Simulation summary

When BaSr2Ru3O9 (P4/mmm) (-3% uniaxial strain along [100], other dimensions held) is calculated with GGA-PBE, the density of states within about 0.4 eV of the Fermi energy is 0.563 states/eV per atom, the spin polarization around the Fermi energy is -2.58 % and the maximum spin magnetic moment on a single atom is 1.336 μB.
When Sr2HfZrO6 (P4/mmm) is calculated with DFT-LDA, the computed min. direct gap is 3.627 eV.
When WMoO6 (P4/nmm) (+0.5% biaxial strain in the (110) plane) is calculated with GGA-PBEsol, the lattice constant a is 5.301 Å, the unit-cell edge length c is 8.018 Å, the density is 5.540 g/cc, the nearest-neighbor distance averaged over all atoms is 1.808 Å, the shortest W nearest-neighbour distance is 1.737 Å and the maximum distance from W to its first-shell neighbors is 1.914 Å.
When Cs2SnPbI6 (P4/mmm) is calculated with PET-MAD-S 1.6 (machine-learned potential), the Voigt–Reuss–Hill shear modulus is 7.53 GPa, the VRH Young's modulus is 19.41 GPa, the single-crystal elastic constant C11 is 24.97 GPa, the single-crystal elastic constant C12 is 16.47 GPa, the single-crystal elastic constant C13 is 4.63 GPa and the single-crystal elastic constant C33 is 36.80 GPa.